| Formula | Symmetry | System | Theory | Remark | Result | measured |
|---|---|---|---|---|---|---|
| hafnium titanium nitride HfTi2N3 | P-3m1, trigonal | neutral antisite hafnium on the titanium sublattice (Hf_Ti), cell size N_atoms = 24 | LAK | - | density of states within about 0.4 eV of the Fermi level 0.352 states/eV per atom | - |
| InGa3TeSe3 | P3m1 | - | PBE+D3(BJ) | - | energy of formation -0.4 eV per atom | - |
| TaTe2 | P63/mmc | - | r²SCAN+rVV10 | - | density of states within about 0.4 eV of the Fermi level 0.633 states/eV per atom | - |
| tin selenide SnSe2 | - | 2D sheet | PBEsol | - | ionization potential 5.9 eV | - |
| calcium nitride Ca2N | R-3m, rhombohedral | (11-20) face, thickness t = 8.9 Å | PBEsol | - | surface energy 0.9 J/m² | - |
| TiW3 intermetallic | Cmmm, orthorhombic | - | PET-OMAD-S (machine-learned potential) | - | volume 16 Å³ per atom | - |
| ordered Ge0.5Si0.5O2 | P21, monoclinic | - | PBEsol0 | - | calculated band gap 6.6 eV | - |
| CeNi2SiGe | I4mm | (100) surface, 8.2 Å film | r2SCAN | - | calculated band gap 0.0 eV | - |
| Fe2Ni3 intermetallic | R-3m, rhombohedral | - | MACE-MPA-0 (machine-learned potential) | - | shear modulus (Hill average) 76.08 GPa; Young's modulus (Hill average) 199.5 GPa; Poisson's ratio (Hill average) 0.311; longitudinal speed of sound in a polycrystal 5.737 km/s; transverse speed of sound in a polycrystal 3.004 km/s; elastic Debye temperature 445.3 K | - |
| zirconium oxide ZrO2 | Pca21, orthorhombic | - | WC | doubtful: it includes the strain energy of another functional's geometry | energy of formation -3.5 eV per atom | ZrO2 (phase not stated): formation enthalpy = -1097.5 kJ/mol (298 K) |
| (001) C54-TiSi2 surface | - | thickness t = 6.4 Å | LDA | - | density of states within about 0.2 eV of the Fermi level 0.921 states/eV per atom | - |
| (010) monoclinic HfO2 surface | P21/c, monoclinic | thickness t = 10.4 Å | HSE03 | - | calculated band gap 2.7 eV | bulk HfO2 (monoclinic, P21/c): band gap = 5.7 eV |
| (11-20) ordered CdS0.5Te0.5 surface | R3m, rhombohedral | thickness t = 8.9 Å | PBEsol | - | electron affinity 4.3 eV | - |
| AgGaSeTe | Cm | (010) surface, 4.0 Å film | optB88-vdW | doubtful: it includes the strain energy of another functional's geometry | surface energy 0.4 J/m² | - |
| ordered ZnS0.5Se0.5 | P-4m2, tetragonal | bromine substitutional on sulfur (Br_S), site fraction 1/8 | r2SCAN | doubtful | substitution energy 2.1 eV | - |
| ordered Sn0.0625Si0.4375Ge0.5 | I-4m2, tetragonal | neutral antisite tin on the germanium sublattice (Sn_Ge) (next to 3 Si and 1 Sn), pure-element reservoirs, 32-atom supercell | PBE | doubtful: it includes the strain energy of another functional's geometry | defect formation energy 0.8 eV | - |